First-principles data

Compound	Space group	Case	Theory	Exfoliation energy E_exf at the HSE06 level with no vdW term [meV/Å^2]
Bi(OH)2F	Pmmn	scheme: MBD-FI, parts: layers	HSE06 without dispersion (on r2SCAN+D4's structures)	17.6